r²SCAN gives Ga₃PSb₂ [Imm2] a density of 5.214 g/cm³, a mean nearest-neighbor separation of 2.464 Å, a cell length a of 4.183 Å, a unit cell dimension b of 12.52 Å, a c-axis lattice parameter of 5.884 Å and a ⟨d⟩ from the Ga site to its 4 NNs of 2.559 Å.
PET-MAD-S 1.6 (machine-learned potential) predicts that Ca₂Au₂Ag₂SiGe₃ [C2] has a volume of 19.9 A^3/atom.
PET-MAD-S 1.6 (machine-learned potential) gives Cs₄Ca₄SbPAs₂ [I4mm] a polycrystalline shear modulus in the Voigt-Reuss-Hill approximation of 11.87 GPa, a VRH Young's modulus of 29.82 GPa, a frequency of the highest optical mode at Γ in the computed cell of 249.9 cm^-1, an excess enthalpy over a mechanical mixture of P4mm Cs₂Ca₂PAs and P4mm Cs₂Ca₂SbAs of 1.754 meV per atom, a VRH Poisson's ratio of 0.256 and a vL (polycrystal) of 3.168 km/s.
GGA-PBEsol predicts that KFePb₂O₆ [R3] (remark: not the ground state) has a heat of formation of -1.14 eV/atom.
r2SCAN+D4 predicts that AlGa₂PO₇ [Cm] has a static relative permittivity of 8.1.
r²SCAN predicts that MgCdO2 [R3m] (+3.6% biaxial strain in the (0001) plane) has a cell length a of 3.494 Å, a c-axis lattice parameter of 16.61 Å, a density of 4.786 g/cm³, a mean nearest-neighbor separation of 2.043 Å, a minimum distance from O to its nearest neighbors of 1.950 Å and a longest O bond length in the first coordination shell of 2.220 Å.
GGA-PBEsol predicts that Ba₅SSe₄ [Immm] (remark: doubtful) has an electron effective mass m* of 0.41 m0.
HSE predicts that VCu₇ [Fm-3m] has a stiffness matrix element C44 of 73.11 GPa, a largest local spin magnetic moment μ_spin of 2.452 μ_B, a VRH Poisson's ratio of 0.333, a vL (polycrystal) of 4.678 km/s, a polycrystalline transverse sound velocity of 2.343 km/s and a Debye temperature ΘD from the average sound velocity of 336.2 K.